Simulation summary

According to DFT-LDA, neutral antisite selenium on the silicon sublattice (Se_{Si}) in Ba₂Se₅Si (Cm) (32-atom supercell, referenced to the pure elements) (remark: doubtful: it includes the strain energy of another functional's geometry) has an E_f of 2.05 eV. At the r²SCAN level, a neutral Se vacancy in Y6C3Se2 (C2/m) (33-atom cell, from the pure elements) shows an E_f of 4.62 eV. At the BEEF-vdW level, a neutral interstitial zinc atom (Znᵢ) in AsCu₃S₄ (P4̄3m) (32-atom supercell, referenced to the pure elements) (remark: doubtful: it includes the strain energy of another functional's geometry) shows an E_f of 0.88 eV. At the HSE level, a neutral zinc vacancy defect (Vac_{Zn}) (8-fold site) in ordered Pd₂ZnSn₀.₅Ge₀.₅ (P4/mmm) (32-atom supercell, referenced to the pure elements) (remark: doubtful: it includes the strain energy of another functional's geometry) shows an E_f of 0.81 eV. According to r2SCAN+SOC, a neutral niobium vacancy defect (Vac_{Nb}) (site 3 of 3) in N₆Nb₅Zr (P6̄m2) (48-atom supercell, referenced to the pure elements) (remark: doubtful: it includes the strain energy of another functional's geometry) has an E_f of 2.57 eV. According to mBEEF, a neutral nitrogen vacancy defect (Vac_{N}) (site 2 of 4) in Al₃Ga₂N₄P (R3m) (30-atom supercell, referenced to the pure elements) (remark: doubtful: it includes the strain energy of another functional's geometry) has an E_f of 3.44 eV. According to r²SCAN, a neutral thorium vacancy defect (Vac_{Th}) in C15 Os₂Th (in the osmium-rich limit, using a cell of 24 atoms) has an E_f of 2.36 eV. According to HSE, a neutral indium vacancy defect (Vac_{In}) (site 5 of 6) in AlAs₂In₆Sb₅ (Cm) (42-atom supercell, referenced to the pure elements) (remark: doubtful: it includes the strain energy of another functional's geometry) has an E_f of 3.25 eV.